* bare CoSi$_{2}$(111) slab whose topmost trilayer is Si–Co–Si, Cl atom (bonded to Mo, and to Si of the surface; one of 2 alike) of intact adsorbed MoOCl4, coverage 0.91 × 10¹⁴ cm⁻²: r2SCAN+rVV10 (remark: partly dissociated, with a bond stretched by over 18%; at best metastable, as a reacted form is lower) bond length Cl-Mo 2.59 Å, bond length Cl-Si (to the surface) 2.23 Å, height above the adsorbate-free surface's top heavy atom 2.0 Å